Simulation summary

[DFT (PBEsol)] tetragonal (P42/nmc) Hf0.5Zr0.5O2 with Al on 3.12% of the cation sites, Sc on 3.12% of the cation sites and compensating vacancies on 1.56% of the O sites, stress-free, one quasi-random Hf15Zr15AlScO63 cell (remark: not checked against measurements; the tetragonal cell is distorted, and is tetragonal only on average): pseudocubic short-axis length = 5.053 Å, middle pseudocubic lattice parameter = 5.067 Å, longest pseudocubic lattice constant = 5.156 Å